compound  space group  functional  formation energy from the elements [eV atom⁻¹]
Fr2IBr5  Cm, no. 8  r²SCAN+rVV10  -1.04
CaVHO2  C2/c, no. 15  r2SCAN meta-GGA  -2.27
Fe2NiRh4Sn  I4/mmm, no. 139  r2SCAN meta-GGA  -0.25
Li3CuS2  Ibam, no. 72  r2SCAN meta-GGA  -1.16
CrIrO4  Cmmm, no. 65  r²SCAN+U  -1.59
SrU2S4  I-42d  DFT (PBE)  -1.57
TlMgBr3  R-3, no. 148  r²SCAN+rVV10  -1.36
Fe2TeO6  P21, no. 4  r²SCAN+rVV10  -1.45